Computed values

HfSn$_2$GeO$_8$ (space group Cmmm); PBEsol; bulk elastic modulus 207 GPa
Mn2NiMg3 (space group P4/mmm), on the lattice of Mn2NiAl3; BLYP; density of states N(E) averaged over approximately E$_F$ ± 0.2 eV 0.572 states/eV per atom; spin polarization near E$_F$ -38.61 %; max. atomic spin moment m$_s$ 2.613 μ_B
MoAu$_5$ (space group Cmmm); HSE06 (remark: not the ground state); calculated band-gap energy 0.00 eV
Sc$_2$GaAlN$_4$ (space group I$\bar{4}$); GW (G₀W₀@HSE06); calculated band-gap energy 4.22 eV
AsNO (space group Cc), in the unit cell of PNO; PBEsol; isotropic aggregate V$_S$ 1.969 km s⁻¹; elastic-constant Debye temperature T$_D$ 283.6 K
Ru7Ni3 (space group P-6m2); PBEsol; V/N 12.6 Å³/atom
Rh$_4$NiCu$_5$ (space group P3m1); HSE06; net spin moment 0.21 μ_B/atom
famatinite-type In$_{0.75}$Ga$_{0.25}$As (space group I$\bar{4}$2m); HSE06; V/N 26.9 Å³/atom
BaAg$_2$SnSe$_3$Te (space group P1), (001) biaxial strain, ε = -1%; SevenNet-0 (machine-learned potential); V/N 30.4 Å³/atom
MnRh$_2$In (space group P4/mmm), (001) biaxial strain, ε = +1%; PBEsol+DMFT; largest screened d-shell local moment in the paramagnetic phase 4.021 μ_B; largest instantaneous d-electron local moment 4.120 μ_B
MgMn2Hg2Te5 (space group Cm), on the lattice of MgCd2Hg2Te5; WC; max. atomic spin moment m$_s$ 4.546 μ_B
Rb$_2$CaSe$_2$O$_8$ (space group R$\bar{3}$m), in the unit cell of Rb$_2$PbSe$_2$O$_8$; r2SCAN; electron effective mass 0.52 m_e
Hf$_2$Si$_2$CGe$_3$ (space group Cmm2); r2SCAN; formation energy from the elements 0.17 eV per atom
Nb$_2$MoO$_8$ (space group C2/m); r2SCAN; density ρ 4.476 g cm⁻³; average nearest-neighbor distance ⟨d$_{NN}$⟩ 1.882 angstrom; a-axis length 20.67 angstrom; cell parameter along the b axis 3.795 angstrom; c 3.876 angstrom; interaxial angle β in the conventional cell 90.31 deg
Pb$_3$ZnS$_4$ (space group P$\bar{4}$3m); HSE06; calculated band-gap energy 0.77 eV
In$_5$GaSb$_3$As$_3$ (space group Cm); MACE-MPA-0 (machine-learned potential); elastic-constant Debye temperature T$_D$ 199.4 K
URhGa$_5$ (space group P4/mmm), under uniaxial strain of +1.6% in the [100] direction; HSE06; V/N 17.9 Å³/atom
Zr$_2$Ag$_2$ZnF$_{14}$ (space group C2/m); PBEsol; electron effective mass 1.59 m_e
SrO2 (space group Pnma), +1.5% biaxial strain in the (010) plane, other dimensions held; HSE06; calculated band-gap energy 4.39 eV
Cs$_2$AlGaC$_4$O$_{12}$ (space group P$\bar{1}$), under uniaxial strain of -2% in the [100] direction; r2SCAN; median optical excitation energy 13.21 eV; E(ε) − E(0) 2.364 meV per atom; σ$_{uniaxial}$ (tensile > 0) -2.661 GPa
SnZn$_5$Te$_6$ (space group P3m1); r2SCAN; V/N 30.8 Å³/atom
Ag$_3$PSe$_4$ (space group Pmn2$_1$), (001) biaxial strain, ε = +1.5%; r2SCAN; electron effective mass 0.18 m_e
CuCoFe₂B₄ (space group Imm2), -2.4% uniaxial strain along [100], other dimensions held; PBEsol; net spin moment 0.17 μ_B/atom
Ta$_2$AlC MAX phase, P = 15 GPa; r2SCAN+SOC; V/N 13.4 Å³/atom